First-principles data

Task: estimate the r2SCAN on HSE06 geometries result for a pair made of a nitrogen atom occupying an arsenic lattice site and an arsenic vacancy defect in gallium(III) arsenide (charge 0, spin 1/2, about C1 symmetry, nucleus: As with 4 Ga at 2.44 to 2.56 Å, 2.56 Å from the atom with the most spin) (remark: this charge is never the stable one; the isotropic part lacks core polarization; in a test radical the isotropic part was over 25% off the all-electron value).
Answer: isotropic part of the ⁷⁵As hyperfine interaction 173 MHz and ⁷⁵As dipolar hyperfine coupling A_dip (A∥ = A_iso + 2A_dip) 23.1 MHz